The (10-10) surface of NiCu2Zn3 in P-3m1 (3.5 Å film) was studied in r2SCAN+rVV10 (remark: doubtful), where its mean density of states in a window of roughly ±0.2 eV centred on E_F equals 0.386 states/eV per atom.
The (0 0 1) facet of cobalt chromium phosphide CoCrP₂ in #11 (11.6-Å-thick slab) was studied in PBEsol, where its mean density of states in a window of roughly ±0.2 eV centred on E_F equals 0.807 states/eV per atom.
The (100) surface of W4Mo in I4/m (3.5 Å film) was studied in PBEsol, where its mean density of states in a window of roughly ±0.2 eV centred on E_F equals 0.851 states/eV per atom.
A (101) surface slab of Ti-Ni compound Ti₂Ni (~14 Å thick ({310} of the parent cubic lattice), outermost Ti replaced by Sc) was studied in PBEsol, where its mean density of states in a window of roughly ±0.2 eV centred on E_F equals 0.931 states/eV per atom.
Within r²SCAN, the (0001) facet of Ti-Nb-Al compound Ti₃Nb₂Al₂ in #166 (13.3-Å-thick slab) is found to have a mean density of states in a window of roughly ±0.2 eV centred on E_F of 1.094 states/eV per atom.
The (1 0 0) facet of zirconium tungsten germanide ZrWGe in #62 (14.0-Å-thick slab) was studied in vdW-DF3-opt1, where its mean density of states in a window of roughly ±0.2 eV centred on E_F equals 0.570 states/eV per atom.
Within HISS, the (100) surface of HfVGa in P4/nmm (9.2 Å film) is found to have a mean density of states in a window of roughly ±0.2 eV centred on E_F of 0.596 states/eV per atom.
Within r²SCAN, the D019 Co₃Pt(0001) surface (8.2-Å-thick slab) (remark: doubtful) is found to have a mean density of states in a window of roughly ±0.2 eV centred on E_F of 0.785 states/eV per atom and a spin polarization around the Fermi energy of -51.30 %.
the Ta-Rh compound Ta₈Rh in #139 was studied in LDA, where its mean density of states in a window of roughly ±0.2 eV centred on E_F equals 0.866 states/eV per atom.
Within LDA, the (100) surface of Pd4Au5 in I4/mmm (12.8 Å film) (remark: doubtful) is found to have a mean density of states in a window of roughly ±0.2 eV centred on E_F of 0.770 states/eV per atom.
Within HSE06, MgHf2S4 in C2/m is found to have a mean density of states in a window of roughly ±0.2 eV centred on E_F of 0.298 states/eV per atom.
the Ba-Ag-Zn compound BaAgZn₂ in #166 was studied in PBEsol, where its mean density of states in a window of roughly ±0.2 eV centred on E_F equals 0.664 states/eV per atom, its Fermi-surface average of v_F equals 5.176 10⁵ m/s, its isotropic shear modulus μ (Hill approximation) equals 14.52 GPa, its isotropic Young's modulus in the Voigt–Reuss–Hill (VRH) scheme equals 39.28 GPa, its c11 equals 93.08 GPa and its c12 equals 45.02 GPa.
the CaNiCN(1 0 0) surface in #129 (5.1-Å-thick slab) was studied in r2SCAN+rVV10 (remark: doubtful), where its mean density of states in a window of roughly ±0.2 eV centred on E_F equals 0.460 states/eV per atom.
Within HSE06, the (001) surface of NbW6Mo5 in Immm (13.4 Å film) (remark: doubtful) is found to have a mean density of states in a window of roughly ±0.2 eV centred on E_F of 0.485 states/eV per atom.
Within r2SCAN+SOC, the D03 Ta₃W(1 1 0) surface (6.9-Å-thick slab) is found to have a mean density of states in a window of roughly ±0.2 eV centred on E_F of 1.145 states/eV per atom.
Within r2SCAN+SOC, the (11-20) facet of hafnium gallium carbide Hf₂GaC in #166 (4.9-Å-thick slab) is found to have a mean density of states in a window of roughly ±0.2 eV centred on E_F of 0.648 states/eV per atom.
The (11-20) facet of scandium niobium carbide ScNbC₂ in #194 (6.4-Å-thick slab) was studied in r2SCAN+rVV10, where its mean density of states in a window of roughly ±0.2 eV centred on E_F equals 0.281 states/eV per atom.
The (1 1 0) facet of Nb-Mn-Fe-Al compound NbMnFeAl in #216 (4.2-Å-thick slab) was studied in LDA, where its mean density of states in a window of roughly ±0.2 eV centred on E_F equals 1.162 states/eV per atom, its spin polarization around the Fermi energy equals -38.47 % and its largest local magnetic moment (spin contribution) equals 1.957 μ_B.
Within r²SCAN, the (10-10) facet of Hf-Pd-Ga compound Hf₆PdGa₂ in #189 (13.5-Å-thick slab) is found to have a mean density of states in a window of roughly ±0.2 eV centred on E_F of 0.959 states/eV per atom.
Within HSE06, TiNb5 in Cmmm is found to have a mean density of states in a window of roughly ±0.2 eV centred on E_F of 1.168 states/eV per atom.
Within HSE06, the (11-20) facet of zirconium titanium boride ZrTiB₄ in #191 (7.7-Å-thick slab) is found to have a mean density of states in a window of roughly ±0.2 eV centred on E_F of 0.275 states/eV per atom.
Within r²SCAN, the (100) surface of ScMn2Al5 in I4/mmm (5.9 Å film) is found to have a mean density of states in a window of roughly ±0.2 eV centred on E_F of 0.595 states/eV per atom and a largest local magnetic moment (spin contribution) of 3.920 μ_B.
A 2D slab of tungsten molybdenum rhenium selenide WMo₂ReSe₈ in #6 (1-layer-thick film) was studied in HSE06+D3(BJ), where its mean density of states in a window of roughly ±0.2 eV centred on E_F equals 0.111 states/eV per atom.
Within MS-B86bl, the (1 1 0) facet of scandium copper sulfide Sc₂CuS in #63 (10.5-Å-thick slab) is found to have a mean density of states in a window of roughly ±0.2 eV centred on E_F of 0.695 states/eV per atom.